DFT-r2SCAN run on tetragonal Mg2VPd9 in P4/mmm, tetragonal finished: average Bader charge of Mg = 1.61 e, average Bader charge of V = 1.31 e, average Bader charge of Pd = -0.50 e
DFT-r2SCAN run on orthorhombic TiCoCu in Cmcm, orthorhombic finished: average Bader charge of Ti = 1.36 e, average Bader charge of Co = -0.97 e, average Bader charge of Cu = -0.40 e